{"formula": "CaSnN2", "sg": "R-3m", "case": "carriers: electrons", "xc": "PBEsol, with HSE06's band energies", "μn from full matrix elements, maximum over axes [cm²/Vs]": 1000, "basal-plane electron mobility (tetragonal, trigonal or hexagonal crystal) [cm²/Vs]": 1000, "electron mobility along the c axis [cm²/Vs]": 770, "product of the electron mobility and the 3/2 power of the relative DOS effective mass [cm²/Vs]": 88, "electron momentum relaxation time [fs]": 110, "absolute value of the Seebeck coefficient S at n = 10¹⁸ cm⁻³ (n-type, same model) [μV K⁻¹]": 250}
{"formula": "LiHoS2", "sg": "R-3m", "case": "carriers: electrons", "xc": "PBEsol, with HSE06's band energies", "μn from full matrix elements, maximum over axes [cm²/Vs]": 91, "basal-plane electron mobility (tetragonal, trigonal or hexagonal crystal) [cm²/Vs]": 91, "electron mobility along the c axis [cm²/Vs]": 72, "product of the electron mobility and the 3/2 power of the relative DOS effective mass [cm²/Vs]": 98, "electron momentum relaxation time [fs]": 21, "absolute value of the Seebeck coefficient S at n = 10¹⁸ cm⁻³ (n-type, same model) [μV K⁻¹]": 460}
{"formula": "Zn2AlSbS2", "sg": "Cmc21", "case": "carriers: electrons", "xc": "PBEsol, with HSE06's band energies", "μn from full matrix elements, maximum over axes [cm²/Vs]": 900, "product of the electron mobility and the 3/2 power of the relative DOS effective mass [cm²/Vs]": 58, "electron momentum relaxation time [fs]": 81, "absolute value of the Seebeck coefficient S at n = 10¹⁸ cm⁻³ (n-type, same model) [μV K⁻¹]": 230, "acoustic phonon contribution to electron resistivity (to the nearest 5%) [%]": 0.00, "electron density-of-states effective mass (HSE06) [m_e]": 0.18}
{"formula": "ordered Ga0.5Al0.5Sb", "sg": "I-42d", "case": "carriers: electrons", "xc": "PBEsol, with HSE06's band energies", "remark": "not converged", "μn from full matrix elements, maximum over axes [cm²/Vs]": 1500, "basal-plane electron mobility (tetragonal, trigonal or hexagonal crystal) [cm²/Vs]": 1500}
{"formula": "B3 BeTe", "case": "carriers: electrons", "xc": "PBEsol, with HSE06's band energies", "μn from full matrix elements, maximum over axes [cm²/Vs]": 430, "product of the electron mobility and the 3/2 power of the relative DOS effective mass [cm²/Vs]": 410, "electron momentum relaxation time [fs]": 89, "absolute value of the Seebeck coefficient S at n = 10¹⁸ cm⁻³ (n-type, same model) [μV K⁻¹]": 430, "acoustic phonon contribution to electron resistivity (to the nearest 5%) [%]": 35, "electron density-of-states effective mass (HSE06) [m_e]": 0.98}
{"formula": "GaGeO2N", "sg": "C2/m", "case": "carriers: electrons", "xc": "PBEsol, with HSE06's band energies", "μn from full matrix elements, maximum over axes [cm²/Vs]": 600, "product of the electron mobility and the 3/2 power of the relative DOS effective mass [cm²/Vs]": 72, "electron momentum relaxation time [fs]": 81, "absolute value of the Seebeck coefficient S at n = 10¹⁸ cm⁻³ (n-type, same model) [μV K⁻¹]": 270, "acoustic phonon contribution to electron resistivity (to the nearest 5%) [%]": 5, "electron density-of-states effective mass (HSE06) [m_e]": 0.26}
{"formula": "Th3P4-type Ti3N4", "case": "carriers: electrons", "xc": "PBEsol, with HSE06's band energies", "μn from full matrix elements, maximum over axes [cm²/Vs]": 420, "product of the electron mobility and the 3/2 power of the relative DOS effective mass [cm²/Vs]": 250, "electron momentum relaxation time [fs]": 110, "absolute value of the Seebeck coefficient S at n = 10¹⁸ cm⁻³ (n-type, same model) [μV K⁻¹]": 390, "acoustic phonon contribution to electron resistivity (to the nearest 5%) [%]": 10, "electron density-of-states effective mass (HSE06) [m_e]": 0.70}
{"formula": "LiNbO3-type ZnGeO3", "case": "carriers: electrons", "xc": "PBEsol, with HSE06's band energies", "μn from full matrix elements, maximum over axes [cm²/Vs]": 300, "basal-plane electron mobility (tetragonal, trigonal or hexagonal crystal) [cm²/Vs]": 300, "electron mobility along the c axis [cm²/Vs]": 250, "product of the electron mobility and the 3/2 power of the relative DOS effective mass [cm²/Vs]": 39, "electron momentum relaxation time [fs]": 44, "absolute value of the Seebeck coefficient S at n = 10¹⁸ cm⁻³ (n-type, same model) [μV K⁻¹]": 280}
{"formula": "Be4GeO6", "sg": "P3", "case": "carriers: electrons", "xc": "PBEsol, with HSE06's band energies", "μn from full matrix elements, maximum over axes [cm²/Vs]": 140, "basal-plane electron mobility (tetragonal, trigonal or hexagonal crystal) [cm²/Vs]": 120, "electron mobility along the c axis [cm²/Vs]": 140, "product of the electron mobility and the 3/2 power of the relative DOS effective mass [cm²/Vs]": 51, "electron momentum relaxation time [fs]": 41, "absolute value of the Seebeck coefficient S at n = 10¹⁸ cm⁻³ (n-type, same model) [μV K⁻¹]": 360}